Computed values

* amorphous InZnO_x (In/Zn = 1/5), In atom (bonded to 5 O at 2.09 to 2.27 Å), defect-free, quenched sample 3: LAK on r²SCAN geometries (remark: such values missed their lab check, which had only other elements; a learned potential made the glass) quadrupole coupling C_Q of ¹¹⁵In -165 MHz